Relaxed structures from a DFT study of these cases:
- HfCl4 adsorbed on a full inhibitor layer of (dimethylamino)dimethyl(octyl)silane (bound by SiMe2(nOct)(NMe2) + H* → SiC10H23* + C2H7N; 2.8 per nm²) on amorphous SiO2 with 4.1 OH per nm²
- the reaction O-H* + HfCl4 → O-HfCl3* + HCl at a full inhibitor layer of (dimethylamino)dimethyl(octyl)silane (bound by SiMe2(nOct)(NMe2) + H* → SiC10H23* + C2H7N; 2.8 per nm²) on amorphous SiO2 with 4.1 OH per nm²
- the reaction O-[C10H23Si]* + HfCl4 → O-HfCl3* + [C10H23Si]Cl at a full inhibitor layer of (dimethylamino)dimethyl(octyl)silane (bound by SiMe2(nOct)(NMe2) + H* → SiC10H23* + C2H7N; 2.8 per nm²) on amorphous SiO2 with 4.1 OH per nm²
- HfCl4 adsorbed on a full inhibitor layer of (dimethylamino)dimethyl(octyl)silane (bound by SiMe2(nOct)(NMe2) + H* → SiC10H23* + C2H7N; 2.8 per nm²), less one molecule per cell, on amorphous SiO2 with 4.1 OH per nm²
- the reaction O-H* + HfCl4 → O-HfCl3* + HCl at a full inhibitor layer of (dimethylamino)dimethyl(octyl)silane (bound by SiMe2(nOct)(NMe2) + H* → SiC10H23* + C2H7N; 2.8 per nm²), less one molecule per cell, on amorphous SiO2 with 4.1 OH per nm²
- the reaction O-[C10H23Si]* + HfCl4 → O-HfCl3* + [C10H23Si]Cl at a full inhibitor layer of (dimethylamino)dimethyl(octyl)silane (bound by SiMe2(nOct)(NMe2) + H* → SiC10H23* + C2H7N; 2.8 per nm²), less one molecule per cell, on amorphous SiO2 with 4.1 OH per nm²

They can include metastable forms and reference structures, such as a clean host or a free molecule. Learned potentials proposed many of the starting structures, and made any amorphous part.

A slab (C40Cl4H100HfO60Si33), relaxed in r2SCAN+rVV10 with the first 34 atoms held:
238
Lattice="12.0481 0 0 -0.1842 12.0409 0 0 0 35" pbc="T T F"
H 6.495 8.504 6
H 1.397 2.37 6.221
H 5.891 4.253 6.189
H 11.44 11.547 6.236
O 0.269 11.591 6.618
O 0.771 2.226 6.933
O 8.161 3.645 7.092
H 10.633 4.226 7.212
Si 6.606 3.958 7.436
Si 6.571 8.685 7.449
Si 0.771 0.764 7.654
O 7.192 10.182 7.743
H 2.94 4.14 7.884
Si 9.444 3.98 8.027
O 5.941 2.668 8.147
O 7.549 7.546 8.092
O 5.076 8.57 8.086
O 2.237 0.405 8.21
O 6.488 5.182 8.481
O 9.145 0.083 8.704
O 11.695 0.874 8.784
O 9.067 5.368 8.81
O 3.884 10.753 8.875
O 9.703 2.679 8.951
Si 7.654 6.183 8.968
Si 7.948 10.878 9.001
Si 3.326 0.06 9.346
Si 10.2 1.178 9.301
Si 4.285 9.267 9.312
O 8.806 9.659 9.647
O 2.968 8.441 9.835
O 6.863 11.426 10.101
O 5.329 9.28 10.562
O 2.308 11.819 10.685
Si 3.01 4.295 9.33
O 3.029 5.892 9.45
O 4.475 1.161 9.663
Si 5.366 2.514 9.673
O 4.375 3.738 9.992
O 1.791 3.616 10.16
O 7.306 6.439 10.527
Si 2.861 7.017 10.564
O 6.521 2.631 10.828
O 10.31 1.08 10.909
Si 9.203 9.464 11.209
O 1.416 6.788 11.26
O 10.696 9.98 11.453
O 11.715 3.238 11.56
O 4.142 7.022 11.574
Si 1.28 3.316 11.672
O 8.999 7.955 11.725
Si 7.1 11.457 11.709
O 9.033 3.145 11.824
Si 4.96 8.401 11.908
Si 10.444 2.324 11.952
Si 7.585 2.433 12.043
Si 7.653 7.08 11.964
Si 1.983 0.3 12.121
O 7.878 0.849 12.113
O 8.201 10.363 12.09
O 1.962 1.932 12.215
O 0.292 11.838 12.303
O 6.402 7.991 12.509
O 1.649 4.579 12.652
Si 1.139 6.131 12.718
O 5.842 11.191 12.694
O 3.939 9.237 12.843
Si 11.424 10.598 12.752
O 7.939 5.988 13.112
O 11.656 6.222 13.249
O 0.295 9.373 13.275
O 2.697 11.614 13.262
O 10.736 1.795 13.445
O 7.116 2.792 13.566
O 1.925 7.156 13.724
O 10.367 11.213 13.826
Si 3.32 10.271 13.927
Si 1.137 8.469 14.322
Si 5.928 11.193 14.34
Si 10.301 0.647 14.502
Si 8.262 6.22 14.697
O 6.215 0.67 14.835
Si 7.357 1.799 14.848
Si 11.229 6.56 14.807
O 9.684 6.993 14.821
H 7.159 9.352 14.816
O 8.762 0.999 14.869
O 2.27 9.472 14.879
O 7.139 10.313 14.93
O 4.505 10.703 14.911
H 4.337 5.853 15.079
O 7.118 7.188 15.324
O 0.055 7.848 15.352
O 8.475 4.843 15.493
H 0.785 2.606 15.575
H 2.216 3.648 15.647
H 5.421 4.591 15.675
O 11.571 5.299 15.711
H 7.797 4.21 15.772
O 11.175 0.721 15.851
C 4.895 5.506 15.956
H 10.454 9.56 16.126
O 7.124 2.623 16.226
C 1.389 3.236 16.232
H 4.261 8.579 16.193
H 9.028 10.535 16.448
Si 6.027 6.863 16.55
H 1.452 11.631 16.531
H 4.161 5.244 16.723
C 10.011 10.258 16.837
H 4.252 1.524 16.888
C 5.04 8.381 16.928
H 1.816 2.589 17.003
Si 0.334 4.584 16.957
H 5.665 9.272 17.002
H 0.886 10.096 17.13
H 2.14 6.243 17.166
Si 11.117 11.72 17.155
C 0.858 11.174 17.332
H 6.171 11.592 17.353
H 8.048 0.019 17.489
H 8.82 7.491 17.504
H 4.355 3.158 17.555
H 10.466 3.177 17.573
Si 6.541 1.999 17.692
C 4.688 2.128 17.688
H 9.852 9.716 17.771
C 7.047 0.216 17.873
H 7.506 5.432 17.885
C 1.398 5.834 17.864
H 4.547 8.243 17.894
H 3.497 10.931 17.937
C 7.04 6.405 18.048
C 11.052 3.945 18.082
H 0.79 6.688 18.188
H 10.379 4.771 18.327
C 8.143 7.419 18.363
H 7.718 8.424 18.488
H 9.812 1.099 18.56
H 4.285 1.768 18.64
H 8.245 3.463 18.555
C 10.744 0.552 18.709
H 2.677 9.614 18.742
C 1.539 11.432 18.682
H 1.886 0.467 18.821
H 2.571 4.25 18.78
C 2.868 10.694 18.805
H 6.375 6.288 18.912
H 10.78 7.907 18.855
H 6.857 11.984 18.931
C 7.33 3.061 19.008
H 11.435 3.528 19.015
H 3.932 6.329 18.967
H 11.489 1.256 19.083
C 2.104 5.201 19.072
H 6.69 3.933 19.184
H 5.439 10.195 19.234
H 9.264 6.005 19.53
H 0.886 11.121 19.506
H 10.386 11.849 19.494
C 8.956 7.055 19.6
C 3.173 6.077 19.717
H 1.358 4.939 19.834
C 10.187 7.93 19.78
H 9.876 8.975 19.911
H 2.728 7.03 20.029
H 4.081 0.025 20.104
H 0.768 8.493 20.139
C 3.645 10.998 20.081
H 8.244 1.503 20.222
H 7.663 10.028 20.24
C 4.924 10.176 20.2
C 7.707 2.448 20.361
H 4.668 9.123 20.377
H 9.436 3.684 20.47
H 8.321 7.116 20.492
H 4.324 4.473 20.567
H 11.436 6.503 20.8
H 6.809 2.208 20.944
C 3.844 5.402 20.907
H 5.641 6.591 20.891
C 11.079 7.532 20.947
H 3.001 10.814 20.954
C 8.603 3.413 21.13
C 0.223 8.47 21.092
H 6.076 11.731 21.145
C 7.221 9.913 21.237
H 8.057 4.348 21.313
H -0.145 9.493 21.253
C 5.892 10.656 21.274
H 7.034 8.84 21.362
H 3.079 5.093 21.631
C 4.878 6.27 21.612
H 10.485 7.521 21.868
H 4.399 7.19 21.972
H 1.557 7.087 22.062
H 11 3.989 22.207
C 1.187 8.107 22.217
H 2.066 8.758 22.158
H 9.156 9.848 22.234
H 8.428 11.456 22.168
Cl 0.735 0.347 22.318
H 9.654 1.918 22.267
C 8.21 10.391 22.292
H 5.44 10.546 22.267
C 9.185 2.897 22.435
H 5.971 4.608 22.434
Cl 4.184 1.899 22.667
H 7.45 6.576 22.667
C 5.559 5.565 22.778
H 0.711 5.13 22.918
C 10.231 3.864 22.978
H 9.777 4.855 23.112
H 8.391 2.735 23.175
H 7.808 10.252 23.299
C 6.672 6.386 23.417
H 1.483 3.667 23.516
H 4.808 5.311 23.538
C 0.568 8.219 23.605
Hf 2.601 0.548 23.66
H 6.28 7.37 23.702
H 11.789 7.517 23.733
C 1.04 4.62 23.825
H 0.175 9.226 23.774
H 11.339 2.438 24.139
Cl 3.306 10.525 24.157
C 10.88 3.424 24.282
H 1.835 5.222 24.27
H 7.673 4.715 24.367
H 1.3 8.009 24.387
C 7.286 5.703 24.631
C 11.937 4.399 24.799
H 10.105 3.292 25.045
H 11.462 5.362 25.02
H 8.112 6.283 25.048
H 6.543 5.565 25.419
Cl 1.973 1.48 25.665
H 0.283 4.028 25.749

A slab (C40Cl4H100HfO60Si33), relaxed in r2SCAN+rVV10 with the first 34 atoms held:
238
Lattice="12.0481 0 0 -0.1842 12.0409 0 0 0 35" pbc="T T F"
H 6.495 8.504 6
H 1.397 2.37 6.221
H 5.891 4.253 6.189
H 11.44 11.547 6.236
O 0.269 11.591 6.618
O 0.771 2.226 6.933
O 8.161 3.645 7.092
H 10.633 4.226 7.212
Si 6.606 3.958 7.436
Si 6.571 8.685 7.449
Si 0.771 0.764 7.654
O 7.192 10.182 7.743
H 2.94 4.14 7.884
Si 9.444 3.98 8.027
O 5.941 2.668 8.148
O 7.549 7.546 8.092
O 5.076 8.57 8.086
O 2.237 0.405 8.21
O 6.488 5.182 8.481
O 9.145 0.083 8.704
O 11.695 0.874 8.784
O 9.067 5.368 8.81
O 3.884 10.753 8.875
O 9.703 2.679 8.951
Si 7.654 6.183 8.968
Si 7.948 10.878 9.001
Si 3.326 0.06 9.346
Si 10.2 1.178 9.301
Si 4.285 9.267 9.312
O 8.806 9.659 9.647
O 2.968 8.441 9.835
O 6.863 11.426 10.101
O 5.329 9.28 10.562
O 2.308 11.819 10.685
Si 3.009 4.293 9.33
O 3.035 5.89 9.442
O 4.477 1.159 9.662
Si 5.365 2.515 9.669
O 4.372 3.736 9.993
O 1.791 3.611 10.162
O 7.314 6.441 10.526
Si 2.865 7.014 10.558
O 6.531 2.64 10.81
O 10.314 1.08 10.91
O 1.415 6.78 11.241
Si 9.192 9.466 11.213
O 10.682 9.991 11.464
O 11.724 3.224 11.577
O 4.143 7.02 11.57
Si 1.29 3.309 11.677
O 8.995 7.962 11.735
Si 7.088 11.479 11.702
O 9.043 3.151 11.821
Si 4.967 8.393 11.91
Si 10.447 2.319 11.962
Si 7.588 2.451 12.029
Si 7.658 7.067 11.97
Si 1.989 0.292 12.128
O 7.884 0.864 12.097
O 8.174 10.361 12.103
O 1.975 1.925 12.219
O 0.291 11.84 12.319
O 6.407 7.978 12.507
O 1.658 4.58 12.647
Si 1.139 6.13 12.702
O 5.818 11.241 12.673
O 3.955 9.233 12.85
Si 11.414 10.607 12.763
O 7.957 5.961 13.094
O 11.655 6.223 13.223
O 0.277 9.387 13.306
O 2.699 11.594 13.263
O 10.72 1.787 13.461
O 7.093 2.826 13.536
O 1.927 7.163 13.697
O 10.327 11.216 13.817
Si 3.334 10.259 13.938
H 7.759 10.018 14.231
Si 1.138 8.461 14.323
Si 5.905 11.267 14.319
Si 10.239 0.646 14.505
Si 8.287 6.138 14.688
O 6.117 0.757 14.802
O 8.688 0.992 14.808
Si 7.309 1.838 14.823
Si 11.225 6.54 14.786
O 9.681 6.976 14.804
O 2.28 9.456 14.884
O 7.141 10.391 14.869
O 4.519 10.71 14.918
H 4.223 5.938 15.095
O 0.067 7.812 15.344
O 8.602 4.732 15.398
O 7.105 6.99 15.365
H 2.23 3.758 15.504
H 0.916 2.572 15.594
H 5.213 4.595 15.678
O 11.569 5.264 15.666
H 7.932 4.146 15.784
O 11.037 0.684 15.898
H 10.551 9.546 15.865
C 4.745 5.539 15.971
O 7.149 2.654 16.216
C 1.493 3.3 16.17
H 4.365 8.647 16.313
H 1.362 11.124 16.381
Si 5.994 6.783 16.577
H 3.989 5.312 16.727
H 9.151 10.204 16.709
C 10.232 10.04 16.779
H 2.038 2.753 16.944
Si 0.353 4.571 16.908
H 5.908 9.222 16.941
C 5.188 8.402 16.983
Si 11.116 11.634 17.141
H 7.496 11.864 17.055
H 2.004 6.381 17.158
H 4.3 2.158 17.311
C 0.921 11.501 17.309
H 1.465 0.494 17.404
H 10.62 2.99 17.443
H 5.765 11.73 17.383
H 8.747 7.323 17.638
H 10.399 9.341 17.603
C 6.876 0.167 17.71
Si 6.726 2.028 17.732
H 7.416 5.248 17.831
C 1.323 5.868 17.85
C 11.103 3.806 17.985
H 4.784 8.359 17.999
H 3.496 10.422 17.953
C 4.977 2.543 18.078
H 4.882 3.63 18.103
C 6.954 6.209 18.073
H 10.334 4.55 18.21
H 0.647 6.644 18.233
H 1.213 9.617 18.343
C 8.053 7.197 18.478
C 1.425 10.682 18.502
H 2.672 4.365 18.633
C 10.588 0.225 18.744
H 9.5 0.292 18.694
H 8.917 2.373 18.706
H 7.624 8.192 18.656
H 6.909 11.839 18.715
H 3.141 11.948 18.732
C 2.916 10.875 18.766
H 11.488 3.418 18.93
H 7.967 3.813 18.902
H 6.275 6.02 18.915
H 3.745 6.638 18.918
H 10.982 1.195 19.044
H 4.647 2.153 19.046
C 7.918 2.725 18.975
C 2.118 5.239 18.999
H 10.687 7.672 19.086
H 0.876 10.966 19.409
H 10.643 11.548 19.535
H 9.182 5.734 19.584
C 3.105 6.177 19.679
C 8.844 6.77 19.711
H 5.457 10.017 19.653
H 1.424 4.848 19.755
C 10.051 7.656 19.981
Cl 1.596 1.825 20.141
H 9.721 8.693 20.135
C 3.379 10.326 20.112
H 4.59 4.709 20.193
H 2.562 7 20.157
H 3.171 9.25 20.174
H 5.071 11.641 20.177
C 7.621 2.338 20.426
C 4.856 10.583 20.377
H 7.41 1.264 20.505
H 0.582 8.258 20.485
H 8.183 6.763 20.587
C 3.983 5.468 20.703
H 6.712 2.845 20.77
H 5.376 7.109 20.782
H 2.778 10.788 20.911
H 9.677 2.15 21.003
H 11.246 6.182 20.994
C 10.889 7.207 21.171
H 9.006 3.746 21.282
C 8.779 2.674 21.358
H 3.348 4.92 21.413
C 0.037 8.119 21.427
H 7.345 9.66 21.373
C 4.893 6.41 21.479
H 7.126 11.39 21.518
H 6.624 5.143 21.593
H 11.725 9.115 21.715
C 5.321 10.257 21.791
C 6.828 10.431 21.959
H 4.281 7.029 22.147
H 10.253 7.16 22.062
H 5.04 9.232 22.054
H 1.409 6.638 22.166
C 5.967 5.69 22.283
Hf 2.176 1.835 22.364
Cl 4.473 1.805 22.545
H 7.192 7.439 22.501
C 1.003 7.603 22.491
H 4.799 10.909 22.502
H 1.856 8.288 22.556
C 8.525 2.305 22.812
H 8.212 1.255 22.872
H 5.503 4.929 22.924
H 8.633 5.47 23.095
C 6.807 6.632 23.135
H 7.685 2.896 23.199
H 10.574 1.901 23.3
Cl 1.346 3.739 23.357
C 7.287 10.384 23.409
Cl 1.091 12.017 23.386
H 8.372 10.48 23.491
H 10.085 3.556 23.609
C 9.75 2.514 23.69
C 7.968 5.934 23.829
H 11.633 6.688 23.865
H 6.162 7.115 23.877
C 0.371 7.445 23.869
H 6.997 9.446 23.886
H 6.835 11.198 23.982
H -0.075 8.386 24.204
H 8.563 6.631 24.424
H 7.613 5.144 24.495
H 1.112 7.144 24.611
H 9.192 1.127 25.236
C 9.526 2.169 25.155
H 11.585 1.763 25.604
H 8.707 2.783 25.553
H 11.097 3.413 25.928
C 10.77 2.37 26.012
C 10.548 2.016 27.475
H 10.247 0.971 27.583
H 9.757 2.632 27.911
H 11.451 2.165 28.068

A slab (C40Cl4H100HfO60Si33), relaxed in r2SCAN+rVV10 with the first 34 atoms held:
238
Lattice="12.0481 0 0 -0.1842 12.0409 0 0 0 35" pbc="T T F"
H 6.495 8.504 6
H 1.397 2.37 6.221
H 5.891 4.253 6.189
H 11.44 11.547 6.236
O 0.269 11.591 6.618
O 0.771 2.226 6.933
O 8.161 3.645 7.092
H 10.633 4.226 7.212
Si 6.606 3.958 7.436
Si 6.571 8.685 7.449
Si 0.771 0.764 7.654
O 7.192 10.182 7.743
H 2.94 4.14 7.884
Si 9.444 3.98 8.027
O 5.941 2.668 8.147
O 7.549 7.546 8.092
O 5.076 8.57 8.086
O 2.237 0.405 8.21
O 6.488 5.182 8.481
O 9.145 0.083 8.704
O 11.695 0.874 8.784
O 9.067 5.368 8.81
O 3.884 10.753 8.875
O 9.703 2.679 8.951
Si 7.654 6.183 8.968
Si 7.948 10.878 9.001
Si 3.326 0.06 9.346
Si 10.2 1.178 9.301
Si 4.285 9.267 9.312
O 8.806 9.659 9.647
O 2.968 8.441 9.835
O 6.863 11.426 10.101
O 5.329 9.28 10.562
O 2.308 11.819 10.685
Si 3.004 4.291 9.33
O 3.01 5.888 9.453
O 4.475 1.162 9.663
Si 5.365 2.517 9.671
O 4.372 3.74 9.992
O 1.787 3.594 10.152
O 7.308 6.437 10.53
Si 2.855 7.017 10.564
O 6.525 2.643 10.818
O 10.314 1.078 10.91
Si 9.207 9.466 11.209
O 1.409 6.795 11.263
O 10.706 9.967 11.457
O 11.72 3.232 11.574
O 4.142 7.018 11.567
Si 1.286 3.305 11.67
O 8.997 7.957 11.724
Si 7.101 11.46 11.708
O 9.038 3.145 11.826
Si 4.956 8.398 11.905
Si 10.446 2.318 11.959
Si 7.585 2.442 12.035
Si 7.65 7.085 11.966
Si 1.99 0.291 12.128
O 7.871 0.857 12.104
O 8.21 10.372 12.087
O 1.966 1.923 12.219
O 0.302 11.82 12.316
O 6.398 7.998 12.508
O 1.673 4.577 12.632
Si 1.151 6.123 12.72
O 5.848 11.189 12.697
O 3.929 9.232 12.834
Si 11.426 10.585 12.762
O 7.927 6.008 13.129
O 11.677 6.184 13.279
O 0.285 9.359 13.307
O 2.708 11.606 13.268
O 10.732 1.781 13.452
O 7.103 2.809 13.551
O 1.944 7.15 13.718
O 10.357 11.205 13.821
Si 3.33 10.261 13.93
Si 1.151 8.452 14.334
Si 5.935 11.21 14.344
Si 10.269 0.634 14.5
Si 8.271 6.248 14.709
O 6.177 0.698 14.819
O 8.724 0.986 14.829
Si 7.336 1.812 14.831
Si 11.233 6.542 14.828
O 9.7 7.014 14.808
H 7.196 9.4 14.831
O 2.281 9.462 14.889
O 7.169 10.362 14.935
O 4.525 10.678 14.909
H 4.295 6.086 15.061
H 2.27 3.97 15.252
H 1.035 2.705 15.372
O 7.15 7.227 15.363
O 0.096 7.804 15.371
O 8.486 4.866 15.491
H 5.319 4.747 15.592
H 7.818 4.213 15.749
O 11.504 5.287 15.768
O 11.093 0.7 15.878
C 1.615 3.435 15.945
C 4.83 5.669 15.921
H 10.611 9.575 15.875
O 7.153 2.649 16.208
H 4.405 8.789 16.393
H 1.429 11.181 16.442
H 2.251 2.879 16.639
Si 6.045 6.918 16.584
H 4.082 5.395 16.668
H 9.207 10.234 16.704
C 10.287 10.071 16.786
Si 0.465 4.575 16.863
C 5.202 8.495 17.073
H 5.908 9.326 17.14
Si 11.157 11.675 17.144
H 7.575 11.879 17.15
H 2.097 6.408 17.163
H 4.318 2.027 17.33
H 10.85 2.88 17.448
C 0.957 11.561 17.354
H 5.833 11.751 17.396
H 1.488 0.56 17.458
H 10.451 9.38 17.618
Si 6.746 2.049 17.739
H 7.52 5.367 17.748
H 8.734 7.554 17.681
C 6.927 0.192 17.761
C 1.417 5.867 17.832
H 4.834 3.596 17.972
C 11.418 3.623 18.013
C 7.021 6.293 18.047
H 3.497 10.505 18.024
C 4.976 2.516 18.053
H 4.758 8.362 18.064
H 0.727 6.621 18.233
H 1.204 9.688 18.417
H 8.913 2.821 18.508
H 10.712 4.291 18.511
C 8.089 7.282 18.526
H 9.58 0.653 18.56
H 2.735 4.321 18.595
C 1.427 10.753 18.567
C 10.594 0.285 18.725
H 11.991 3.103 18.783
C 2.915 10.931 18.85
H 6.909 11.882 18.783
H 6.342 6.031 18.869
H 3.864 6.569 18.898
H 7.621 8.219 18.858
H 3.141 12.005 18.853
C 7.912 2.85 18.952
H 7.665 3.911 19.041
C 2.204 5.206 18.971
H 4.664 2.208 19.056
H 10.741 7.803 19.127
H 11.176 1.084 19.184
H 9.354 5.751 19.338
H 10.342 11.504 19.445
H 0.864 11.056 19.46
C 8.96 6.727 19.648
H 1.504 4.825 19.725
C 3.218 6.112 19.657
H 5.465 10.126 19.723
C 10.122 7.636 20.019
H 4.683 4.614 20.144
H 2.697 6.942 20.149
H 3.2 9.251 20.185
C 3.372 10.335 20.176
H 8.075 1.151 20.3
H 9.741 8.624 20.313
H 5.019 11.703 20.339
C 7.963 2.24 20.355
Cl 1.823 1.838 20.525
H 8.339 6.533 20.533
H 0.694 8.17 20.514
C 4.838 10.627 20.472
H 10.056 2.578 20.647
C 4.087 5.373 20.667
H 11.37 6.086 20.838
H 5.513 6.985 20.777
H 7.017 2.422 20.879
H 2.748 10.742 20.986
C 11.003 7.08 21.131
C 9.121 2.792 21.179
H 9.05 3.887 21.23
H 3.442 4.823 21.367
C 0.145 7.982 21.445
H 7.377 9.939 21.411
C 5.011 6.287 21.462
H 6.702 4.962 21.571
H 11.827 8.961 21.782
H 6.958 11.586 21.846
C 5.297 10.227 21.867
H 10.393 6.928 22.03
H 5.118 9.157 22.028
H 1.472 6.441 22.146
H 4.408 6.908 22.136
C 6.771 10.536 22.105
C 6.064 5.532 22.262
H 9.08 1.12 22.52
H 7.357 7.234 22.49
C 1.104 7.416 22.489
C 9.198 2.208 22.582
H 1.982 8.069 22.553
H 4.69 10.752 22.616
Cl 4.883 1.76 22.687
Hf 2.583 1.862 22.698
H 11.324 2.05 22.712
H 5.575 4.787 22.903
H 8.726 5.228 23.117
C 6.932 6.443 23.121
H 8.356 2.574 23.186
H 10.705 3.613 23.215
C 10.513 2.535 23.28
C 7.217 10.282 23.538
H 8.288 10.456 23.663
Cl 1.777 0.02 23.82
Cl 1.936 3.791 23.776
C 8.052 5.7 23.836
H 7.01 9.252 23.837
H 11.71 6.547 23.872
H 6.295 6.952 23.853
C 0.485 7.266 23.874
H 10.852 0.021 24.209
H 0.091 8.222 24.229
H 6.688 10.941 24.232
H 7.651 4.91 24.478
H 8.647 6.37 24.461
H 1.221 6.917 24.601
H 9.231 0.416 24.743
C 10.586 2.09 24.737
C 10.289 0.608 24.945
H 11.585 2.314 25.132
H 9.884 2.685 25.335
C 10.633 0.132 26.349
H 10.208 11.116 26.486
H 11.7 0.262 26.554
H 10.081 0.7 27.103

A slab (C40H100O60Si33), relaxed in r2SCAN+rVV10 with the first 34 atoms held:
233
Lattice="12.0481 0 0 -0.1842 12.0409 0 0 0 37.5" pbc="T T F"
H 6.495 8.504 6
H 1.397 2.37 6.221
H 5.891 4.253 6.189
H 11.44 11.547 6.236
O 0.269 11.591 6.618
O 0.771 2.226 6.933
O 8.161 3.645 7.092
H 10.633 4.226 7.212
Si 6.606 3.958 7.436
Si 6.571 8.685 7.449
Si 0.771 0.764 7.654
O 7.192 10.182 7.744
H 2.94 4.14 7.884
Si 9.444 3.98 8.027
O 5.941 2.668 8.148
O 7.549 7.546 8.092
O 5.076 8.57 8.086
O 2.237 0.405 8.21
O 6.488 5.182 8.481
O 9.145 0.083 8.704
O 11.695 0.874 8.784
O 9.067 5.368 8.81
O 3.884 10.753 8.875
O 9.703 2.679 8.951
Si 7.654 6.183 8.968
Si 7.948 10.878 9.001
Si 3.326 0.06 9.347
Si 10.2 1.178 9.301
Si 4.285 9.267 9.312
O 8.806 9.659 9.647
O 2.968 8.441 9.835
O 6.863 11.426 10.101
O 5.329 9.28 10.562
O 2.308 11.819 10.685
Si 3.011 4.296 9.33
O 3.029 5.893 9.454
O 4.476 1.161 9.663
Si 5.368 2.514 9.674
O 4.376 3.739 9.991
O 1.792 3.614 10.158
O 7.307 6.436 10.531
Si 2.859 7.018 10.567
O 6.519 2.635 10.835
O 10.312 1.077 10.906
Si 9.206 9.461 11.206
O 1.414 6.788 11.264
O 10.707 9.963 11.436
O 11.716 3.239 11.555
O 4.139 7.027 11.578
Si 1.281 3.315 11.669
O 8.997 7.953 11.723
Si 7.105 11.458 11.71
O 9.038 3.149 11.813
Si 10.446 2.323 11.944
Si 4.957 8.406 11.91
Si 7.592 2.436 12.043
Si 7.648 7.084 11.966
Si 1.984 0.301 12.121
O 7.884 0.852 12.109
O 8.21 10.366 12.087
O 1.962 1.932 12.212
O 0.294 11.833 12.295
O 6.399 7.999 12.508
O 1.651 4.577 12.65
Si 1.141 6.127 12.723
Si 11.435 10.583 12.733
O 5.857 11.196 12.708
O 3.938 9.247 12.843
O 7.92 6.008 13.133
O 11.658 6.214 13.257
O 0.319 9.366 13.251
O 2.7 11.622 13.263
O 10.735 1.78 13.431
O 7.149 2.796 13.576
O 1.933 7.151 13.725
O 10.366 11.185 13.802
Si 3.327 10.282 13.93
Si 1.148 8.469 14.313
Si 5.941 11.208 14.357
Si 10.314 0.619 14.478
Si 8.251 6.269 14.712
O 6.227 0.691 14.844
Si 11.217 6.575 14.804
O 9.679 7.036 14.807
O 8.781 0.971 14.866
Si 7.392 1.799 14.855
H 4.385 5.962 14.887
H 7.168 9.37 14.859
O 2.273 9.478 14.878
O 4.513 10.713 14.913
O 7.152 10.333 14.954
O 7.12 7.251 15.347
O 0.057 7.858 15.337
O 8.465 4.907 15.529
H 5.359 4.655 15.567
O 11.541 5.315 15.723
O 11.218 0.68 15.802
H 7.808 4.238 15.775
C 4.845 5.589 15.807
O 7.209 2.632 16.239
H 1.981 3.618 16.228
H 4.203 8.643 16.243
H 10.603 9.612 16.151
H 0.567 2.563 16.319
H 4.033 5.353 16.5
Si 5.971 6.897 16.513
H 1.321 10.757 16.727
H 4.266 2.012 16.804
H 9.169 10.385 16.821
C 1.131 3.33 16.854
C 4.988 8.401 16.957
C 10.237 10.212 16.985
H 5.606 9.29 17.094
H 7.538 11.924 17.14
H 1.68 0.381 17.229
Si 0.058 4.809 17.19
Si 11.19 11.797 17.182
H 1.973 6.304 17.33
C 0.959 11.491 17.455
H 5.84 11.646 17.51
Si 6.575 2.029 17.689
C 4.753 2.396 17.704
H 8.76 7.405 17.749
C 6.902 0.191 17.792
H 1.529 2.882 17.768
H 4.558 3.469 17.766
H 10.036 3.612 17.761
H 7.382 5.418 17.882
H 4.502 8.185 17.914
H 10.336 9.608 17.891
C 1.096 6.156 17.975
H 0.571 7.118 17.974
C 6.89 6.378 18.051
C 10.611 4.418 18.221
H 9.653 1.054 18.349
H 9.962 5.296 18.257
H 3.144 9.993 18.395
C 7.945 7.403 18.484
H 7.533 8.421 18.464
C 10.668 0.741 18.595
H 4.278 1.923 18.568
H 3.336 11.709 18.64
H 11.255 1.637 18.806
H 6.994 11.952 18.812
H 6.161 6.222 18.857
C 1.323 11.033 18.872
H 7.571 3.914 18.99
C 2.824 10.822 19.035
C 7.418 2.844 19.141
H 0.79 10.106 19.125
H 10.852 4.129 19.246
H 3.653 6.131 19.161
H 8.42 2.417 19.252
C 1.552 5.797 19.397
H 10.519 7.768 19.431
H 10.619 0.142 19.508
H 1.711 4.714 19.495
H 2.761 7.57 19.616
H 0.987 11.781 19.601
C 2.844 6.493 19.811
C 8.518 7.136 19.874
H 8.783 6.076 19.965
H 9.491 9.048 20.048
H 5.214 9.734 19.977
H 0.755 6.042 20.109
H 5.19 11.478 20.053
C 9.743 7.987 20.178
C 6.636 2.623 20.441
H 5.706 3.205 20.417
H 6.326 1.573 20.534
C 3.295 10.591 20.466
H 7.739 7.317 20.626
C 4.817 10.579 20.556
H 2.882 9.654 20.862
H 5.34 5.953 21.045
H 0.28 8.28 21.014
H 2.904 11.391 21.108
H 4.883 7.641 21.174
C 3.225 6.264 21.269
H 7.299 9.707 21.446
H 7.25 11.456 21.389
H 3.07 5.209 21.527
H 7.77 4.043 21.592
C 4.669 6.642 21.577
C 10.32 7.776 21.57
H 11.409 9.634 21.641
H 8.35 2.393 21.712
C 7.437 3.001 21.681
H 10.52 6.707 21.724
C 11.608 8.564 21.792
H 2.547 6.837 21.914
C 5.389 10.55 21.966
C 6.914 10.59 21.973
H 9.567 8.057 22.317
H 5.042 9.655 22.499
H 5.002 11.408 22.531
H 7.071 6.073 22.854
H 6.789 7.798 22.871
H 6.28 1.788 23.025
C 6.66 2.818 22.976
H 5.775 3.468 22.963
C 5.005 6.618 23.062
C 0.198 8.36 23.163
H 1.187 8.831 23.169
C 6.483 6.858 23.343
H 0.37 7.288 23.322
H 8.603 10.662 23.343
C 7.512 10.661 23.372
H 4.707 5.653 23.491
H 4.405 7.376 23.582
H 7.19 11.57 23.887
H 7.196 9.81 23.981
H 8.362 2.45 24.236
C 7.486 3.11 24.221
H 7.879 4.133 24.164
H 11.248 9.993 24.178
C 11.419 8.922 24.313
H 10.443 8.439 24.384
C 6.809 6.899 24.829
H 7.876 7.05 25.005
H 6.52 5.965 25.318
H 6.27 7.709 25.326
H -0.125 8.784 25.271
C 6.706 2.94 25.517
H 5.82 3.589 25.497
H 6.324 1.913 25.58
H 7.91 4.276 26.691
H 8.411 2.601 26.776
C 7.529 3.251 26.76
C 6.74 3.081 28.051
H 5.87 3.741 28.067
H 6.376 2.056 28.154
H 7.347 3.309 28.928
